Calculated properties

## GaSBr, sheet, ε_biax = +0.5% in plane
PBE0@PBE results
CBM depth below vacuum: 4.21 eV